DFT-PBEsol gives the (110) Zr2AsN surface (P4/mmm, tetragonal) (10.1 Å slab) a surface energy of -0.10 J/m².
DFT-HSE06 gives a carbon-on-nitrogen substitution (5-fold site) in Ca2NbN3 (Cmc21, orthorhombic) (8.33% C doping) a lattice constant a of 11.36 Å, a lattice constant b of 6.702 Å, a lattice constant c of 5.176 Å, a mean distance from the doped site to its nearest neighbour of 2.020 Å and a change in volume per atom of 1.771 %.